Simulation summary

Crystal; Space group; Case; Theory; Result; measured
ScIn2GaN4; P3m1; (0001) biaxial strain, ε = +2.4%; CHGNet 0.3.0 (machine-learned potential); cell volume per atom 15.0 Å³/atom; -
CuAu3; Pm-3m; -; PET-OMat-S (machine-learned potential); heat of formation -0.03 eV/atom; CuAu3 (phase not stated): formation enthalpy -16.1 kJ/mol (298 K)